crystal, space group, theory, density of states within about 0.2 eV of the Fermi level [states/eV per atom]
SrCuO2, Cmcm, LDA+U, 0.170